Simulation summary

EuWC₂ (space group Pnma, No. 62)
functional: r²SCAN
magnetization M: 1.69 Bohr magnetons per atom

Rb₂NbSCl₅ (space group P4mm, No. 99)
functional: r²SCANh
magnetization M: 0.00 Bohr magnetons per atom

Rb2LuYO4 (space group P-3m1)
functional: r²SCAN
magnetization M: 0.00 Bohr magnetons per atom

barium monoferrite (BaFe₂S₄)
functional: r²SCAN
magnetization M: 0.00 Bohr magnetons per atom